At the r²SCAN level, Bi1 K1 O7 P2 (P1, triclinic) shows a magnetic moment of 0.0 μB per atom.
At the r²SCAN level, Ag2 Si1 Te4 Tl1 (I-42m, tetragonal) shows a B0 of 32 GPa.